| compound | space group | method | result |
|---|---|---|---|
| orthorhombic KCuNpS3 | No. 63 | DFT-HSE06 | calculated band gap 2.0 eV |
| orthorhombic RbCaZnF6 | No. 74 | DFT-r2SCAN | electron mass (along c) 3.5 m_e; electron mass (along a) 24 m_e |
| triclinic Cr3Ti(PO4)6 | No. 1 | r2SCAN+U shifted to the HSE06 gap | refractive index at long wavelengths 2.87; electronic permittivity 8.22; refractive index at 589 nm 1.53; birefringence at long wavelengths 0.327; birefringence at 589 nm 0.345; onset of direct absorption at 1 per μm 1.18 eV |
| orthorhombic Rb2CrBr4Cl2 | No. 67 | r2SCAN+U+rVV10 shifted to the HSE06 gap | calculated onset above band gap 0.03 eV; onset of direct absorption at 10 per μm 0.32 eV; direct absorption at 589 nm 2.9 per μm; efficiency of an ideal solar cell 0.5 μm thick by direct absorption 4.4 % |
| monoclinic Rb3KSb2O5 | No. 8 | DFT-r2SCAN | volume 23 Å³ per atom |
| orthorhombic Li5(PO4)F2 | No. 38 | DFT-r2SCAN | energy above hull 46 meV/atom; cohesive energy 4.77 eV/atom; density 2.56 g/cm³ |
| orthorhombic HfNb2Ge | No. 63 | DFT-r2SCAN | bulk modulus 161 GPa |
| monoclinic RhIr2Cu | No. 12 | DFT-r2SCAN | shear modulus 149 GPa; Young's modulus 382 GPa; Poisson ratio 0.28; density 16.9 g/cm³; hydrostatic bulk modulus 294 GPa; universal anisotropy index 0.45 |
| monoclinic BaGa2Si2O8 | No. 14 | r2SCAN shifted to the HSE06 gap | onset of direct absorption at 1 per μm 6.81 eV; calculated onset above band gap 0.74 eV; onset of direct absorption at 10 per μm 7.34 eV; direct absorption at 589 nm 0.00 per μm; efficiency of an ideal solar cell 0.5 μm thick by direct absorption 0.0 % |
| monoclinic C34H28CaN2O8P2 | No. 5 | r2SCAN+rVV10 | field gradient Vzz (Ca) 2.22 ×10²¹ V/m²; field gradient's asymmetry (Ca) 0.40; quadrupole coupling size (Ca) 2.19 MHz; highest NQR line (Ca) 0.462 MHz; field gradient Vzz (P) -7.11 ×10²¹ V/m²; field gradient's asymmetry (P) 0.50 |
| hexagonal Al2(SeO3)3 | No. 176 | DFT-r2SCAN | mean Bader charge (Al) 2.61 e; mean Bader charge (Se) 2.16 e; mean Bader charge (O) -1.30 e |
| rhombohedral YZr3Zn4 | No. 166 | DFT-r2SCAN | volume 19 Å³ per atom |
| rhombohedral Ag3IrBr8 | No. 166 | r2SCAN+rVV10 | mean Bader charge (Ag) 0.58 e; mean Bader charge (Ir) 0.79 e; mean Bader charge (Br) -0.32 e |
| triclinic Cu3Mn(SeO3)4 | No. 2 | DFT-HSE06 | calculated band gap 1.9 eV |
| Zr4O | Cmce | DFT-r2SCAN | permittivity at 633 nm (ε1) 2.0; permittivity at 633 nm (ε2) 26 |
| hexagonal LaMgGa4 | No. 191 | DFT-r2SCAN | mean Bader charge (La) 1.36 e; mean Bader charge (Mg) 1.53 e; mean Bader charge (Ga) -0.72 e |